Calculated properties

When decomposition of surface-bound Rh(cyclo-CCHCHCHCH) to adsorbed Rh and adsorbed cyclo-CCHCHCHCH on rhodium (100) is calculated with rev-vdW-DF2 (remark: this method missed its lab check; an adsorbate's ring lies on the surface, and has nearly left its metal; the saddle has no imaginary mode on a rigid slab), the Ea from the adsorbed reactant is 0.56 eV.
We ran r2SCAN+rVV10//rev-vdW-DF2 on CH3CH2I(ads) → CH3CHI(ads) + H(ads) on Me-amd-precovered (2.5 nm⁻²) Ir(111) (1.61 nm² cell, Me-amd: N,N'-dimethylacetamidinate) (remark: the same calculation in rev-vdW-DF2 missed its lab check on clean surfaces' barriers) and found that its Ea from the adsorbed reactant is 0.92 eV and its reverse barrier referenced to the products adsorbed separately is 1.50 eV.